According to r²SCAN, trigonal CaZn₂P₂ (#164) has a density of 4.07 g/cm³, an energy above competing phases of -105 meV/atom and a cohesive energy of 3.21 eV/atom.

According to r2SCAN+rVV10, Cs2Pb3S4 (C2/c) has a density of 5.70 g/cm³ and a cohesive energy of 3.47 eV/atom.

At the r²SCAN level, Hf2AgCd (P4/nmm) shows a density of 11.72 g/cm³, an energy above competing phases of -17 meV/atom, a cohesive energy of 4.28 eV/atom and a states at Fermi level of 0.33 per eV per atom.

According to r2SCAN+rVV10, orthorhombic AuTe₂Cl (#63) has a density of 7.48 g/cm³, an energy above competing phases of 46 meV/atom and a cohesive energy of 2.84 eV/atom.

At the r²SCAN level, orthorhombic rhenium tetrafluoride (ReF₄) (#64) shows a density of 6.71 g/cm³ and a cohesive energy of 4.36 eV/atom. Measurements on ReF4 (tetragonal) find a density of 7.49 g/cm³ (298 K).

At the r²SCAN level, hexagonal GdPdIn (#189) shows a density of 9.43 g/cm³, an energy above competing phases of -44 meV/atom, a cohesive energy of 4.37 eV/atom and a states at Fermi level of 0.56 per eV per atom.

At the r2SCAN+rVV10 level, Hf9Os7Hg2Sb2 (P4mm) shows a density of 15.62 g/cm³, a cohesive energy of 6.93 eV/atom and a states at Fermi level of 0.305 per eV per atom.

According to PBE, cubic LiMg₂Ga (#225) has a density of 2.79 g/cm³, a cohesive energy of 1.99 eV/atom and a states at Fermi level of 0.28 per eV per atom.

At the r²SCAN level, monoclinic RaLuCuSe₃ (#12) shows a density of 6.97 g/cm³, an energy above competing phases of 159 meV/atom and a cohesive energy of 4.48 eV/atom.

At the r²SCAN level, rhombohedral Cd₃Ni₄O₈ (#166) shows a density of 6.94 g/cm³, an energy above competing phases of 66 meV/atom and a cohesive energy of 4.09 eV/atom.

At the r²SCAN level, orthorhombic NiOsO₄ (#65) shows a density of 8.51 g/cm³, an energy above competing phases of -40 meV/atom, a cohesive energy of 5.19 eV/atom and a states at Fermi level of 0.29 per eV per atom.

According to r²SCAN, tetragonal ZrFe₄Zn₄Al₄ (#139) has a density of 6.19 g/cm³, an energy above competing phases of 75 meV/atom, a cohesive energy of 3.64 eV/atom and a states at Fermi level of 0.43 per eV per atom.

At the PBE level, hexagonal NaCaSbO₃ (#173) shows a density of 3.98 g/cm³ and a cohesive energy of 4.39 eV/atom.

According to r²SCAN, hexagonal Li₇N₂F (#186) has a density of 1.63 g/cm³ and a cohesive energy of 3.04 eV/atom.

According to r²SCAN, YThPt2 (Amm2) has a density of 12.67 g/cm³, an energy above competing phases of 5 meV/atom, a cohesive energy of 6.71 eV/atom and a states at Fermi level of 0.82 per eV per atom.

According to PBE, cubic VCrPt₆ (#225) has a density of 17.60 g/cm³, an energy above competing phases of 6 meV/atom, a cohesive energy of 5.69 eV/atom and a states at Fermi level of 1.26 per eV per atom.